According to rev-vdW-DF2, an adlayer of CH3O on Si-terminated tetragonal WSi2(112) (1.24 nm² cell) (remark: not checked against measurements; the surface itself rearranges; may be far too high, as forms that rebuild the surface were set aside) has a mean formation energy per adsorbate (11.3 per nm², against CH4(g), H2O(g) and H2(g)) of 0.40 eV. According to RPBE//rev-vdW-DF2, an adlayer of TaCp on Al-terminated Al3Ta(110) (1.4 nm² cell) (remark: not checked against measurements; a forced packing, past saturation) has a mean formation energy per adsorbate (5.0 per nm², against Ta(s), CH4(g) and H2(g)) of 7.66 eV. At the r2SCAN+rVV10//rev-vdW-DF2 level, Al adlayer on the Pt(111) surface (cell cross-section 1.29 nm^2) (remark: not checked against measurements) shows a mean formation energy per adsorbate (14.8 per nm², against Al(s)) of -1.18 eV and a mean formation energy per adsorbate (15.5 per nm², against Al(s)) of -1.01 eV. According to r2SCAN+rVV10//rev-vdW-DF2, an adlayer of CH2CHCH2 on the Si-terminated (111) surface of NiSi2 (cell cross-section 1.15 nm^2) (remark: not checked against measurements) has a mean formation energy per adsorbate (0.9 per nm², against CH4(g) and H2(g)) of 2.49 eV, a mean formation energy per adsorbate (1.7 per nm², against CH4(g) and H2(g)) of 2.55 eV and a mean formation energy per adsorbate (7.8 per nm², against CH4(g) and H2(g)) of 3.13 eV. At the RPBE//rev-vdW-DF2 level, Ni/Si-terminated NiSi(111) with an adlayer of F atoms (cell cross-section 1.16 nm^2) (remark: not checked against measurements; the surface itself rearranges; may be far too high, as forms that rebuild the surface were set aside) shows a mean formation energy per adsorbate (13.8 per nm², against F2(g)) of -3.37 eV. At the r2SCAN+rVV10//rev-vdW-DF2 level, SiF adlayer/TiSi(210) (Si-terminated, b < c < a) (cell cross-section 0.97 nm^2) (remark: not checked against measurements; at best metastable in rev-vdW-DF2) shows a mean formation energy per adsorbate (14.4 per nm², against HF(g), SiH4(g) and H2(g)) of -1.15 eV. At the optB88-vdW//rev-vdW-DF2 level, atomic Co on the Co/Si-terminated CoSi2(110) surface (cell cross-section 1.21 nm^2) (remark: not checked against measurements; lies above a mixture of thinner and denser layers in rev-vdW-DF2; may be far too high, as forms that rebuild the surface were set aside) shows a mean formation energy per adsorbate (17.3 per nm², against Co(s)) of 0.27 eV. At the r2SCAN+rVV10//rev-vdW-DF2 level, an adlayer of CN on the Si-terminated (10-12) surface of TaSi2 (cell cross-section 1.53 nm^2) (remark: not checked against measurements; the surface itself rearranges; may be far too high, as forms that rebuild the surface were set aside) shows a mean formation energy per adsorbate (11.8 per nm², against CH4(g), NH3(g) and H2(g)) of 2.84 eV. At the r2SCAN+rVV10//rev-vdW-DF2 level, H adlayer on the Ir(111) surface (cell cross-section 1.03 nm^2) shows a mean formation energy per adsorbate (15.5 per nm², against H2(g)) of -0.54 eV, a mean formation energy per adsorbate (17.4 per nm², against H2(g)) of -0.51 eV, a mean formation energy per adsorbate (21.3 per nm², against H2(g)) of -0.45 eV and a mean formation energy per adsorbate (23.3 per nm², against H2(g)) of -0.42 eV. At the RPBE//rev-vdW-DF2 level, an adlayer of atomic Cl on Si-terminated MnP-type RhSi(011) (axes b < a < c) (1.58 nm² cell) (remark: not checked against measurements) shows a mean formation energy per adsorbate (0.6 per nm², against Cl2(g)) of -2.00 eV, a mean formation energy per adsorbate (2.5 per nm², against Cl2(g)) of -1.98 eV, a mean formation energy per adsorbate (3.8 per nm², against Cl2(g)) of -1.93 eV, a mean formation energy per adsorbate (5.1 per nm², against Cl2(g)) of -1.89 eV, a mean formation energy per adsorbate (6.3 per nm², against Cl2(g)) of -1.67 eV and a mean formation energy per adsorbate (7.6 per nm², against Cl2(g)) of -1.54 eV. At the optB88-vdW//rev-vdW-DF2 level, an adlayer of MoCp on Mo(111) (cell cross-section 1.55 nm^2) (remark: not checked against measurements; at best metastable in rev-vdW-DF2; a forced packing, past saturation) shows a mean formation energy per adsorbate (5.8 per nm², against Mo(s), CH4(g) and H2(g)) of 5.65 eV. At the r2SCAN+rVV10//rev-vdW-DF2 level, a layer of Zr adatoms on Si-terminated ZrSi2(021) (lattice parameters c < a < b) (cell cross-section 0.92 nm^2) (remark: not checked against measurements; lies above a mixture of thinner and denser layers in rev-vdW-DF2; may be too high, as it was run without spin) shows a mean formation energy per adsorbate (3.3 per nm², against Zr(s)) of -0.20 eV, a mean formation energy per adsorbate (5.5 per nm², against Zr(s)) of -0.12 eV, a mean formation energy per adsorbate (6.6 per nm², against Zr(s)) of -0.16 eV, a mean formation energy per adsorbate (8.7 per nm², against Zr(s)) of -0.24 eV and a mean formation energy per adsorbate (10.9 per nm², against Zr(s)) of -0.17 eV. According to r2SCAN+rVV10//rev-vdW-DF2, Br adlayer on the Rh(111) surface (cell cross-section 1.01 nm^2) (remark: the slab's lower magnetic state isn't used) has a mean formation energy per adsorbate (1.0 per nm², against Br2(g)) of -2.47 eV, a mean formation energy per adsorbate (3.0 per nm², against Br2(g)) of -2.46 eV, a mean formation energy per adsorbate (4.0 per nm², against Br2(g)) of -2.45 eV, a mean formation energy per adsorbate (5.0 per nm², against Br2(g)) of -2.37 eV, a mean formation energy per adsorbate (6.0 per nm², against Br2(g)) of -2.28 eV and a mean formation energy per adsorbate (7.0 per nm², against Br2(g)) of -2.19 eV. At the rev-vdW-DF2 level, the (CH3)3CN adsorbate layer on the N termination of ε-TaN(10-11) (cell cross-section 1.96 nm^2) (remark: not checked against measurements) shows a mean formation energy per adsorbate (3.6 per nm², against CH4(g), NH3(g) and H2(g)) of 0.80 eV. At the optB88-vdW//rev-vdW-DF2 level, an adlayer of dmap on Al-terminated θ-CuAl2(001) (1.83 nm² cell, dmap: 1-dimethylamino-2-propoxide) (remark: not checked against measurements; the surface itself rearranges; may be far too high, as forms that rebuild the surface were set aside) shows a mean formation energy per adsorbate (4.4 per nm², against CH4(g), H2O(g), NH3(g) and H2(g)) of 2.87 eV. According to rev-vdW-DF2, an adlayer of CH on Al/Ir-terminated IrAl(110) (1.02 nm² cell) (remark: not checked against measurements) has a mean formation energy per adsorbate (1.0 per nm², against CH4(g) and H2(g)) of 1.46 eV, a mean formation energy per adsorbate (3.9 per nm², against CH4(g) and H2(g)) of 1.62 eV, a mean formation energy per adsorbate (5.9 per nm², against CH4(g) and H2(g)) of 1.69 eV and a mean formation energy per adsorbate (11.7 per nm², against CH4(g) and H2(g)) of 2.10 eV. According to optB88-vdW//rev-vdW-DF2, an adlayer of SiF on the Si-terminated (110) surface of Mo5Si3 (cell cross-section 1.01 nm^2) (remark: not checked against measurements) has a mean formation energy per adsorbate (1.0 per nm², against HF(g), SiH4(g) and H2(g)) of -1.63 eV, a mean formation energy per adsorbate (4.0 per nm², against HF(g), SiH4(g) and H2(g)) of -1.56 eV, a mean formation energy per adsorbate (8.0 per nm², against HF(g), SiH4(g) and H2(g)) of -1.46 eV, a mean formation energy per adsorbate (9.9 per nm², against HF(g), SiH4(g) and H2(g)) of -1.36 eV and a mean formation energy per adsorbate (11.9 per nm², against HF(g), SiH4(g) and H2(g)) of -1.17 eV. According to r2SCAN+rVV10//rev-vdW-DF2, adsorbed NH2 on the Al/Co-terminated (110) surface of CoAl (cell cross-section 0.91 nm^2) (remark: not checked against measurements; the surface itself rearranges; at best metastable in rev-vdW-DF2; the energy of spin polarization is rev-vdW-DF2's; the slab's lower magnetic state isn't used) has a mean formation energy per adsorbate (14.3 per nm², against NH3(g) and H2(g)) of -0.04 eV and a mean formation energy per adsorbate (15.4 per nm², against NH3(g) and H2(g)) of 0.15 eV. According to r2SCAN+rVV10//rev-vdW-DF2, N/Ti-terminated TiN(100) with an adlayer of H atoms (cell cross-section 1.07 nm^2) (remark: not checked against measurements; at best metastable in rev-vdW-DF2) has a mean formation energy per adsorbate (13.0 per nm², against H2(g)) of 0.34 eV, a mean formation energy per adsorbate (20.5 per nm², against H2(g)) of 0.44 eV and a mean formation energy per adsorbate (22.4 per nm², against H2(g)) of 0.44 eV. According to rev-vdW-DF2, adsorbed NH2 on the Al/Sc-terminated (111) surface of Al3Sc (cell cross-section 1.16 nm^2) (remark: not checked against measurements) has a mean formation energy per adsorbate (0.9 per nm², against NH3(g) and H2(g)) of -1.03 eV, a mean formation energy per adsorbate (3.4 per nm², against NH3(g) and H2(g)) of -1.03 eV, a mean formation energy per adsorbate (5.2 per nm², against NH3(g) and H2(g)) of -0.95 eV, a mean formation energy per adsorbate (6.9 per nm², against NH3(g) and H2(g)) of -0.91 eV, a mean formation energy per adsorbate (8.6 per nm², against NH3(g) and H2(g)) of -0.88 eV and a mean formation energy per adsorbate (10.3 per nm², against NH3(g) and H2(g)) of -0.86 eV. According to r2SCAN+rVV10//rev-vdW-DF2, an adlayer of Cp on Ni-terminated δ-Ni2Si(100) (axes b < a < c) (1.05 nm² cell) (remark: not checked against measurements; at best metastable in rev-vdW-DF2; a forced packing, past saturation) has a mean formation energy per adsorbate (4.8 per nm², against CH4(g) and H2(g)) of 6.47 eV. At the rev-vdW-DF2 level, O adlayer on the Ru(10-15) surface (cell cross-section 1.35 nm^2) shows a mean formation energy per adsorbate (14.8 per nm², against O2(g)) of -2.22 eV and a mean formation energy per adsorbate (17.7 per nm², against O2(g)) of -2.03 eV. According to optB88-vdW//rev-vdW-DF2, an adlayer of dmap on Cu(111) (0.9 nm² cell, dmap: 1-dimethylamino-2-propoxide) (remark: not checked against measurements; the surface itself rearranges; at best metastable in rev-vdW-DF2; a forced packing, past saturation) has a mean formation energy per adsorbate (5.5 per nm², against CH4(g), H2O(g), NH3(g) and H2(g)) of 5.07 eV. At the rev-vdW-DF2 level, an adlayer of SiCl on Mo/Si-terminated tetragonal MoSi2(110) (1.25 nm² cell) (remark: not checked against measurements) shows a mean formation energy per adsorbate (0.8 per nm², against SiH4(g), HCl(g) and H2(g)) of -1.57 eV, a mean formation energy per adsorbate (3.2 per nm², against SiH4(g), HCl(g) and H2(g)) of -1.59 eV, a mean formation energy per adsorbate (5.6 per nm², against SiH4(g), HCl(g) and H2(g)) of -1.60 eV, a mean formation energy per adsorbate (7.2 per nm², against SiH4(g), HCl(g) and H2(g)) of -1.55 eV and a mean formation energy per adsorbate (8.0 per nm², against SiH4(g), HCl(g) and H2(g)) of -1.52 eV. According to optB88-vdW//rev-vdW-DF2, an adlayer of (CH3)3CN on Mo/N-terminated β-Mo2N(001) (1.62 nm² cell) (remark: not checked against measurements; the surface itself rearranges; a forced packing, past saturation) has a mean formation energy per adsorbate (4.9 per nm², against CH4(g), NH3(g) and H2(g)) of 2.76 eV and a mean formation energy per adsorbate (5.6 per nm², against CH4(g), NH3(g) and H2(g)) of 3.40 eV. According to RPBE//rev-vdW-DF2, Cp-covered Al-terminated Al3Ti(110) (cell cross-section 1.4 nm^2) (remark: not checked against measurements; lies above a mixture of thinner and denser layers in rev-vdW-DF2) has a mean formation energy per adsorbate (5.0 per nm², against CH4(g) and H2(g)) of 7.58 eV. According to RPBE//rev-vdW-DF2, an acetylacetonate (acac) adlayer on Al/Rh-terminated RhAl(110) (1.01 nm² cell, acac: acetylacetonate) (remark: not checked against measurements) has a mean formation energy per adsorbate (1.0 per nm², against CH4(g), H2O(g) and H2(g)) of 6.10 eV, a mean formation energy per adsorbate (2.0 per nm², against CH4(g), H2O(g) and H2(g)) of 6.39 eV, a mean formation energy per adsorbate (3.0 per nm², against CH4(g), H2O(g) and H2(g)) of 6.39 eV and a mean formation energy per adsorbate (4.0 per nm², against CH4(g), H2O(g) and H2(g)) of 6.79 eV. According to RPBE//rev-vdW-DF2, the nickel (111) surface with adsorbed CH (cell cross-section 0.85 nm^2) (remark: not checked against measurements) has a mean formation energy per adsorbate (1.2 per nm², against CH4(g) and H2(g)) of 1.43 eV, a mean formation energy per adsorbate (4.7 per nm², against CH4(g) and H2(g)) of 1.44 eV, a mean formation energy per adsorbate (7.1 per nm², against CH4(g) and H2(g)) of 1.52 eV, a mean formation energy per adsorbate (9.4 per nm², against CH4(g) and H2(g)) of 1.60 eV, a mean formation energy per adsorbate (10.6 per nm², against CH4(g) and H2(g)) of 1.71 eV and a mean formation energy per adsorbate (11.8 per nm², against CH4(g) and H2(g)) of 1.81 eV. At the rev-vdW-DF2 level, CH3O adsorbed on Al-terminated γ-TiAl(110) (cell cross-section 1.37 nm^2) (remark: not checked against measurements; the surface itself rearranges; at best metastable in rev-vdW-DF2; may be far too high, as forms that rebuild the surface were set aside) shows a mean formation energy per adsorbate (11.7 per nm², against CH4(g), H2O(g) and H2(g)) of 0.11 eV and a mean formation energy per adsorbate (13.1 per nm², against CH4(g), H2O(g) and H2(g)) of 0.34 eV. According to r2SCAN+rVV10//rev-vdW-DF2, an adlayer of atomic Cl on W(110) (1.14 nm² cell) (remark: at best metastable in rev-vdW-DF2; lies above a mixture of thinner and denser layers in rev-vdW-DF2) has a mean formation energy per adsorbate (13.2 per nm², against Cl2(g)) of -2.02 eV. According to rev-vdW-DF2, the cobalt (0001) surface with adsorbed CH3C (cell cross-section 0.85 nm^2) (remark: not checked against measurements) has a mean formation energy per adsorbate (1.2 per nm², against CH4(g) and H2(g)) of 1.32 eV, a mean formation energy per adsorbate (3.5 per nm², against CH4(g) and H2(g)) of 1.31 eV, a mean formation energy per adsorbate (4.7 per nm², against CH4(g) and H2(g)) of 1.30 eV, a mean formation energy per adsorbate (5.9 per nm², against CH4(g) and H2(g)) of 1.31 eV, a mean formation energy per adsorbate (7.1 per nm², against CH4(g) and H2(g)) of 1.32 eV and a mean formation energy per adsorbate (8.2 per nm², against CH4(g) and H2(g)) of 1.37 eV. At the rev-vdW-DF2 level, adsorbed NH on the Al/Ni-terminated (110) surface of NiAl (cell cross-section 0.94 nm^2) (remark: not checked against measurements; the surface itself rearranges) shows a mean formation energy per adsorbate (10.7 per nm², against NH3(g) and H2(g)) of -0.24 eV and a mean formation energy per adsorbate (12.8 per nm², against NH3(g) and H2(g)) of -0.09 eV.